Computed values

* monoclinic ordered CdS$_{0.2}$Te$_{0.6}$Se$_{0.2}$ (Cm, #8): DFT (r2SCAN) (remark: doubtful: the cell and its end members may not have kept one structure) E$_{mix}$ (ref. Cd$_5$SSe$_4$ and Cd$_5$STe$_4$, both I4/m) 10.50 meV per atom